Calculated properties

Within strained cells' stresses (r2SCAN), CsSbTeO$_{6}$ (Imma, #74) (temperature: 300, bands: hse06, carriers: electrons, doping: 19) is found to have a longitudinal modulus, as AMSET was given it of 251 GPa.
Within r²SCAN, ScInGa2S6 (P31) is found to have a density of 3.43 g/cm³, an energy above competing phases of 49 meV/atom and a cohesive energy of 4.09 eV/atom.
Ra$_{3}$GaN$_{3}$ (P6$_{3}$/m, #176) (temperature: 300) was studied in Boltzmann equation in r2SCAN (remark: without scattering by electrons), where its mean lattice thermal conductivity in r2SCAN at 300 K equals 1.85 W/(m K), its lattice thermal conductivity in its worst direction at 300 K by the Boltzmann equation in r2SCAN equals 1.35 W/(m K) and its ratio of the best direction's lattice thermal conductivity to the worst's at 300 K by the Boltzmann equation in r2SCAN equals 2.09.
BaRe$_{2}$Os$_{4}$B$_{2}$ (I4/mmm, #139) was studied in BEEF-vdW, where its energy of formation equals -0.02 eV per atom.
Sc7O2N5 (Immm) was studied in r²SCAN, where its volume equals 11.2 Å³ per atom.
Within r2SCAN+rVV10, Ba$_{6}$HfTe$_{4}$S$_{6}$ (P$\bar{3}$, #147) is found to have an energy of formation of -1.96 eV per atom.
Within r2SCAN+U, Na$_{3}$CaFe$_{2}$(PO$_{4}$)$_{3}$ (R$\bar{3}$c, #167) is found to have a lowest optical vibration of -345 cm⁻¹.
Within GGA-PBEsol, the (121) surface of Mo3B4 (Immm) is found to have a surface energy of 2.31 J/m².
Within AMSET without the carriers' screening of phonons (r2SCAN's bands fitted to HSE06's, with spin-orbit coupling), CuGaTeSe (Cc, #9) (temperature: 600, bands: hse06, carriers: holes, doping: 19) is found to have a mobility of holes at 600 K by AMSET of 61 cm²/(V s), a mobility of holes at 600 K by AMSET along the second-best axis of 56 cm²/(V s), a share of polar phonons in the pure crystal's scattering of holes at 600 K of 93 %, a rate at which polar phonons scatter holes in the pure crystal at 600 K of 45.2 per ps, a mobility with 10¹⁹ holes per cm³ at 600 K by AMSET of 45 cm²/(V s) and a conductivity with 10¹⁹ holes per cm³ at 600 K by AMSET of 71 S/cm.
Within HSE, MnGe$_{2}$O$_{6}$ (Pnnm, #58) is found to have a calculated band gap of 2.98 eV.
Within r²SCAN, Ti$_{4}$Fe$_{5}$Sb$_{4}$ (P$\bar{4}$3m, #215) (remark: the magnetic order is undecided) is found to have a largest atomic moment of 2.65 μB, a magnetisation of 0.28 T, a size of the spin polarisation at Fermi level of 49 % and a lead of parallel spins over the best other order of -1 meV per magnetic atom.
Within r²SCAN, NbO$_{2}$ (Pnma, #62) is found to have a shear modulus of 42 GPa and a Young's modulus of 101 GPa. As measured, NbO2 (tetragonal, I41/a) has a shear modulus of 97.19 GPa (296 K, Hill average from single-crystal constants, ultrasonic pulse).
Within HSE06, on the structure from r2SCAN+U, of the electrons alone, at long wavelengths, columbite-type NiV$_{2}$O$_{6}$ is found to have a refractive index of 2.506 and a birefringence of 0.181.
Within r2SCAN with independent particles and HSE06's gap, where absorption reaches 1 per μm, LuBO$_{3}$ (P$\bar{6}$2c, #190) (gap: HSE06, wavelength: 589, thickness: 500) (remark: 0.92 eV above the gap) is found to have a photon energy at which absorption reaches 1 per μm of 6.71 eV.
Fe2CoRh (Fm-3m) was studied in r²SCAN, where its largest atomic moment equals 3.28 μB, its magnetisation equals 2.15 T, its size of the spin polarisation at Fermi level equals 58 % and its lead of parallel spins over the best other order equals 252 meV per magnetic atom.
Within r²SCAN, a (20$\bar{2}$1)-oriented NaTiS$_{2}$ surface (P6$_{3}$/mmc, #194) is found to have a surface energy of 0.54 J/m².